First-principles data

compound & symmetry & case & theory & remark & result \\
\hline
As$_2$C$_2$HfTi$_3$ & P3m1 & (11$\bar{2}$0) surface plane, 8.0 Å film & r2SCAN+SOC & doubtful: it includes the strain energy of another functional's geometry & surface energy 2.02 J/m² \\
intermetallic Mg$_{14}$CuAl & P$\bar{6}$m2 & neutral V$_{\mathrm{Mg}}$ (next to 12 Mg), 48-atom cell & DFT (LDA) & - & density of states within about 0.4 eV of the Fermi level 0.321 states/eV per atom \\
discandium carbide & P$\bar{3}$m1 & Pt$_{\mathrm{Sc}}$, 1 in 18 & DFT-r2SCAN & - & density of states within about 0.4 eV of the Fermi level 0.600 states/eV per atom \\
intermetallic IrSn & P$\bar{3}$m1 & As$_{\mathrm{Sn}}$, 1 in 18 & DFT-r2SCAN & - & lattice constant a 3.966 Å; lattice constant c 5.630 Å; mean distance from the doped site to its 6 nearest neighbours 2.492 Å; change in volume per atom -1.224 % \\
copper gallium tin selenide CuGaSnSe$_4$ & I$\bar{4}$ & neutral Cu$_{\mathrm{Ga}}$, 35-atom cell, from the pure elements & rev-vdW-DF2 & doubtful: it includes the strain energy of another functional's geometry & defect formation energy 1.52 eV \\
scandium oxide Sc$_2$O & I4$_1$/amd & (110) surface plane, 10.8 Å film & r2SCAN+D3(BJ)-ATM & - & surface energy 1.95 J/m² \\
Sc2PdCuAl4 & Amm2 & - & MACE-MPA-0 (machine-learned potential) & without LO-TO splitting & top optical phonon 352 cm⁻¹ \\
indium gallium phosphide InGa$_5$P$_6$ & R3 & neutral P$_{\mathrm{i}}$, 24-atom cell & SCAN & - & calculated widest gap near the Fermi level 0.558 eV; calculated gap between filled and empty levels 0.000 eV \\
intermetallic Ti$_4$CoIr$_3$ & Cmmm & - & DFT-HSE06 & - & calculated band gap 0.00 eV \\
yttrium indium selenide Y$_8$InSe$_4$ & I4/m & (101) surface plane, 11.3 Å film & DFT-r2SCAN & - & mean distance to the nearest neighbour 2.823 Å; distance between the film's outermost nuclei 10.46 Å; shortest distance between two atoms 2.740 Å \\
gold gallium selenide AuGaSe$_2$ & P4$_2$/m & - & EV93 & - & mean electron mass 0.91 electron masses \\
strontium iridium bismuth oxide Sr$_2$IrBiO$_6$ & P$\bar{1}$ & - & DFT-r2SCAN & not the ground state; doubtful & bulk modulus 133 GPa \\
lanthanum gold arsenide LaAuAs & P6$_3$/mmc & - & DFT-PBEsol & - & lattice constant a 4.377 Å; lattice constant c 8.349 Å; density 9.850 g/cm³; mean distance to the nearest neighbour 2.777 Å; shortest distance between two atoms 2.527 Å \\
yttrium fluoroselenide & P4/nmm & (100) surface plane, 11.5 Å film & r2SCAN+D3(BJ)-ATM & - & ionization potential 5.50 eV \\
ordered Sn$_{0.0625}$Ge$_{0.1875}$Si$_{0.75}$ & Cm & neutral Si$_{\mathrm{i}}$, 48-atom cell, from the pure elements & BEEF-vdW & doubtful: it includes the strain energy of another functional's geometry & defect formation energy 2.83 eV \\
La3Rh9P2 & P-3m1 & As substituting for P, 1 in 4 & OFR2 & doubtful: it includes the strain energy of another functional's geometry & substitution energy 1.17 eV \\